compound, symmetry, case, theory, remark, result
corundum (Al2O3), -, "Zn_Al–Ga_Al complex, charge +1, spin 1, about C1 symmetry, nucleus: O with 3 Al at 1.88 to 1.98 Å and 1 Zn at 2.04 Å, 2.63 Å from the atom with the most spin", r2SCAN on HSE06 geometries, "HSE06, which gave the structure, may spread the hole too far; in a test radical the isotropic part was over 25% off the all-electron value", ¹⁷O hyperfine coupling (Axx + Ayy + Azz)/3 -17.0 MHz; anisotropic ¹⁷O hyperfine coupling constant b (A∥ = a + 2b) -17.0 MHz
HfO2, No. 29, "Zr_Hf–C_O complex, charge -1, spin 1/2, on the O site with 4 Hf at a mean 2.18 Å, about C1 symmetry, nucleus: O with 3 Hf at 2.08 to 2.12 Å, 4.26 Å from the atom with the most spin", r2SCAN on HSE06 geometries, this charge is never the stable one; the electron may be partly the host's own; in a test radical the isotropic part was over 25% off the all-electron value, ¹⁷O hyperfine coupling (Axx + Ayy + Azz)/3 -10.7 MHz; anisotropic ¹⁷O hyperfine coupling constant b (A∥ = a + 2b) -3.15 MHz
monoclinic ZrO2, -, "O_i–Cl_O complex, charge -2, spin 1/2, on the O site with 3 Zr at a mean 2.09 Å, about C1 symmetry, nucleus: O with 3 Zr at 2.10 to 2.19 Å and 1 O at 2.37 Å, part of the defect, 3.4 Å from the atom with the most spin", PBEsol on HSE06 geometries, -, ¹⁷O hyperfine coupling (Axx + Ayy + Azz)/3 -2.80 MHz; anisotropic ¹⁷O hyperfine coupling constant b (A∥ = a + 2b) -0.76 MHz; quadrupolar coupling constant χ of oxygen-17 -1.58 MHz; net unpaired spin inside the atomic Voronoi polyhedron 0.008 electrons